Computed values

DFT-r2SCAN gives FeOs (Pm-3m) a max. atomic moment of 2.84 μ_B, a saturation magnetic polarisation J_s of 0.00 T, an absolute spin polarisation at the Fermi level of 0.00 % and a FM stabilisation energy against the most favourable competing order of -125 meV per magnetic atom. DFT-r2SCAN gives a (11-20) slab of TiVMo (P3m1) an E_surf of 2.40 J/m2. DFT-r2SCAN predicts that Zr4SeS7 (P3m1) has a magnetization M of 0.00 μB/atom. RPBE gives the (0001) surface of Pt4AgAu (P3m1) (remark: on the PtAg3 side of (0001), nearest to Pt) a RPBE dissociative adsorption energy of CH4 (adjacent fragments) of 0.68 eV. DFT-r2SCAN gives AgTcO4 (I41/amd) a magnetization M of 0.00 μB/atom. an optimally tuned hybrid (PBE-based, with a spin-orbit correction) gives KSr3Pb3Cl13 (R3) an offset of the lowest direct gap above the band gap, calculated with the optimally tuned hybrid of 0.01 eV. r2SCAN+rVV10 predicts that Rb2GdScO4 (P2/m) has a rigidity modulus of 57 GPa and a Young's modulus (Y) of 143 GPa. r2SCAN+rVV10 predicts that antifluorite Li2S (Fm-3m) has a ΔH_f of -1.52 eV atom⁻¹. Experiment gives Li2S (Fm-3m) a formation enthalpy of -446 kJ/mol (298 K). r2SCAN+rVV10 predicts that Pb2MgCdTe2O12 (P-3) has a ΔH_f of -1.34 eV atom⁻¹. DFT-r2SCAN predicts that CaMgSe2 (R-3m) has a r2SCAN-calculated ε_inf of 5.46. the study of adsorption in HSE06+D4 (starting from r2SCAN's structures) predicts that a (1 0 0) slab of PbTcO3 (Imma) has a HSE06-D4 adsorption energy of CO of -0.75 eV, a HSE06-D4 adsorption energy of H2O of -0.62 eV and a ΔE_ad(CO) − ΔE_ad(H2O) from D4-corrected HSE06 of -0.13 eV. DFT-r2SCAN predicts that Nb5P4 (I4/m) has a mass per unit volume of 6.07 g/cc, an energy above the convex hull of competing phases of 179 meV/atom, an E_coh of 5.95 eV atom⁻¹ and an electronic DOS g(E_F) of 0.37 per eV per atom. DFT-r2SCAN predicts that Ir2Ga (Pmma) has an atomic volume of 14.1 A^3/atom. a search for surface states (r2SCAN) gives Zn2P2O7 (C2/c) (face: (1 0 -1), atoms: as cut) a calculated combined extension of occupied and unoccupied surface states into the gap of 3.69 eV, a calculated in-gap extent of occupied surface states above the bulk VBM of 2.95 eV and a calculated intrusion of empty surface bands into the bulk gap of 0.75 eV. HSEsol predicts that TiNbO3(PO4) (Pc) has a calculated smallest direct gap of 4.10 eV, a mass per unit volume of 4.23 g/cc and an energy above the convex hull of competing phases of 57 meV/atom. r2SCAN, from the Fermi surface predicts that TiNiCu2 (I4/mmm) has a directionally averaged Drude plasma energy of 3.96 eV.